spinel CuRh2S4 (Fd-3m)
functional: SCAN
remark: doubtful: it includes the strain energy of another functional's geometry
formation energy: -0.60 eV atom⁻¹

Ga3Al2N4P (Cm)
functional: SevenNet-0 (machine-learned potential)
remark: without LO-TO splitting
highest optical phonon frequency at Γ: 604 1/cm